With GGA-PBEsol, we obtain for KHgTlCl$_{6}$ in P312, no. 149 a cell volume per atom of 30.3 Å³ per atom. With GGA-PBEsol, we obtain for ordered Mg$_{0.2}$Zn$_{0.8}$S$_{0.2}$Se$_{0.8}$ in I-4m2, no. 119 (using the CdZn$_{4}$SSe$_{4}$ cell parameters) a Debye temperature (elastic) of 276.0 K. With HSE06 hybrid DFT, we obtain for Ti$_{5}$Ni$_{6}$Cu in Immm, no. 71 a density of states within about 0.4 eV of the Fermi energy of 0.566 states/eV per atom. With r2SCAN meta-GGA, we obtain for HfAl$_{2}$F$_{8}$ in C2/m, no. 12 (+1% equibiaxial strain in (010)) a hole effective mass (harmonic mean over directions) of 2.199 m₀, an E(ε) − E(0) of 0.944 meV per atom and a mean biaxial stress (tension positive) of 1.742 GPa. Calculations on YLuCu4O8 in I-4 with optPBE-vdW yield a total magnetic moment per atom of 0.13 Bohr magnetons per atom. Calculations on Ga5Al2Sb7 in I-4m2 (+2.4% uniaxial strain along [001]) with LAK yield an average electron effective mass of 0.06 m₀. Calculations on AuAgBr$_{5}$ in C2/m, no. 12 (+0.8% equibiaxial strain in (100)) with rev-vdW-DF2 yield a density of states within about 0.2 eV of the Fermi energy of 0.451 states/eV per atom, an E(ε) − E(0) of 0.583 meV per atom and a mean biaxial stress (tension positive) of 0.383 GPa. With HSE06 hybrid DFT, we obtain for Ca$_{2}$AlNbO$_{6}$ in C2/m, no. 12 a calculated smallest direct gap of 4.986 eV.